Within DFT (LDA), tetragonal RbLiZnO2 in I-4m2, No. 119 is found to have a computed E_g^dir of 2.504 eV.
Within DFT-HSE06, a tetragonal MgTaN2(101) slab in I41/amd, No. 141 (3.8 Å thick) is found to have a computed E_g^dir of 0.904 eV.
tetragonal BeAg2SnS4 in I-42m, No. 121 was studied in mBEEF, where its computed E_g^dir equals 0.904 eV.
Within DFT-HSE06, a tetragonal ordered Sr0.8Ca0.2S(100) slab in I4/mmm, No. 139 (8.4 Å thick) is found to have a computed E_g^dir of 3.090 eV.